{"formula": "monoclinic Al7BN8", "sg": "Cm, monoclinic", "case": "Zr at the Al position (Zr_Al), ordered compound, not a random alloy, Wyckoff site 4b, 4 × N at d_avg = 1.90 Å", "xc": "DD-RSH-CAM", "shortest Zr–N bond length, q = +1 [Å]": 1.99, "displacement of Zr from the lattice site in charge state +1 [Å]": 0.10, "shortest Zr–N bond length, q = 0 [Å]": 2.05, "displacement of Zr from the lattice site in charge state 0 [Å]": 0.13, "shortest Zr–N bond length, q = -1 [Å]": 2.07, "displacement of Zr from the lattice site in charge state -1 [Å]": 0.16}